Computed values

We ran r2SCAN+rVV10+SOC on Sc2HfN2 (R-3m) and found that its density of states within about 0.2 eV of the Fermi level is 0.519 states/eV per atom.
We ran HSE03 on Ge4MoNb (C2/m) and found that its volume is 15.5 Å³/atom.
When cotunnite-type stannous chloride (Pnma) is calculated with rVV10 (remark: without LO-TO splitting), the top optical phonon is 231 cm-1.
When Hf3TiCN3 (Pmmm) is calculated with PBEsol, the theoretical band gap is 0.00 eV.